Computed values

| formula | symmetry | theory | result |
|---|---|---|---|
| CdHgTe2 | Cm | r²SCAN | volume 35 Å3/atom |
| ordered Sn$_{0.625}$Si$_{0.375}$ | No. 215 | PBEsol | formation enthalpy 0.2 eV/atom |